First-principles data

MACE-MPA-0 (machine-learned potential) run on Ti4Cu9Ag3 (Pm-3m) (remark: doubtful: the cell and its end members may not have kept one structure) finished: energy of mixing from TiCu3 and TiAg3 in the Fm-3m structure = 14.18 meV/atom